Task: estimate the PBE result for LiPtInGa (space group F-43m, no. 216).
Answer: calculated band-gap energy 0.00 eV